1. tetragonal WAl3 (I4/mmm, No. 139): GGA-PBEsol volume 15 Å³/atom